Computed values

| crystal | space group | method | crystal density [g/cm³] | formation energy ΔEcp relative to the most competing phases [meV/atom] | energy of cohesion [eV/atom] |
|---|---|---|---|---|---|
| Rb3LaIrO6 | P63/mmc | r2SCAN | 5.24 | 52 | 4.57 |